Simulation summary

compound & space group & case & method & calculated Eg (direct) [eV] \\
\hline
monoclinic ZnNbVO6 & Cm & uniaxial [100] strain of -2% & rSCAN & 2.795 \\
monoclinic CsRbAgBi & P21/m & - & revM11 & 4.864 \\